hexagonal BaO9Si4 (P-6c2); DFT (PBEsol); V/N: 12.3 Å^3/atom
monoclinic CdGeLi2Se2Te2 (C2); SevenNet-0 (machine-learned potential); V/N: 28.3 Å^3/atom